Computed values

| Formula | System | Functional | new Si-Si bond length in the product [Å] | Bond distance of the new Cl-Si bond in the product state [Å] |
|---|---|---|---|---|
| H-covered Si(001)-(2×1) with rebonded SB step edges, apart from the reacting sites | reaction SiH3Cl(g) → SiH3* + Cl* (dissociative adsorption) at two neighbouring rebonded atoms at a step's foot (bare Si and bare Si), 4.73 nm² supercell | r2SCAN+rVV10 | 2.34 | 2.09 |